glassy In2O3, In atom (neighbours O at 2.05, 2.06, 2.19 and 2.48 Å; H at 1.82 Å; nearest metal In at 3.14 Å; 1.82 Å from the defect) at an O vacancy holding two H (charge +2; as one H on metal and a hydroxyl; the missing O was bonded to 4 In; nearest metals In at 2.0 Å, In at 2.3 Å, In at 2.4 Å, In at 2.9 Å and In at 4.0 Å) by r²SCAN (remark: not checked against measurements; a learned potential made the glass; without the cell's charged background, about 0.2 eV higher per unit of positive charge; with the core hole its sign may differ) => In 1s XPS binding energy shift (initial-state approximation) referenced to the mean of all In sites in the defect-free film 0.87 eV, initial-state contribution to the In 1s binding energy shift, referenced to the same atom with no defect present 0.52 eV
amorphous indium gallium zinc oxide with an atomic ratio of In:Ga:Zn = 2:1:3, In atom (bonded to 6 O; 2.86 Å from the defect) at interstitial H (charge -1; as a hydroxyl; nearest metals In at 2.3 Å, In at 2.5 Å, Zn at 2.5 Å, Zn at 2.6 Å and Zn at 2.7 Å) by r²SCAN (remark: not checked against measurements; a learned potential made the glass; metals trap two of the electrons, and in HSE06 such forms are almost never as stable as charge +1; without the cell's charged background, about 0.2 eV higher per unit of positive charge; with the core hole its sign may differ) => In 1s XPS binding energy shift (initial-state approximation) referenced to the mean of all In sites in the defect-free film -0.24 eV, initial-state contribution to the In 1s binding energy shift, referenced to the same atom with no defect present 0.18 eV
amorphous In-Zn-O with In:Zn = 5:1, In atom (bonded to 4 O; 3.74 Å from the defect) at an O vacancy holding one H (charge -1; as H on metal; the missing O was bonded to 3 In; nearest metals In at 1.9 Å, In at 2.0 Å, In at 3.4 Å, In at 3.5 Å and Zn at 3.5 Å) by r²SCAN (remark: not checked against measurements; a learned potential made the glass; it may ionize in a larger cell; metals trap two of the electrons, and in HSE06 such forms are almost never as stable as charge +1; without the cell's charged background, about 0.2 eV higher per unit of positive charge; with the core hole its sign may differ) => In 1s XPS binding energy shift (initial-state approximation) referenced to the mean of all In sites in the defect-free film 0.18 eV, initial-state contribution to the In 1s binding energy shift, referenced to the same atom with no defect present -0.12 eV
amorphous indium gallium zinc oxide with an atomic ratio of In:Ga:Zn = 2:3:1, In atom (bonded to 5 O; 2.18 Å from the defect) at an O vacancy (charge +2; the missing O was bonded to 1 In and 2 Ga; nearest metals Ga at 2.2 Å, In at 2.2 Å, Ga at 2.8 Å, Zn at 3.0 Å and In at 3.1 Å) by r²SCAN (remark: not checked against measurements; a learned potential made the glass; without the cell's charged background, about 0.2 eV higher per unit of positive charge; with the core hole its sign may differ) => In 1s XPS binding energy shift (initial-state approximation) referenced to the mean of all In sites in the defect-free film 0.34 eV, initial-state contribution to the In 1s binding energy shift, referenced to the same atom with no defect present 0.18 eV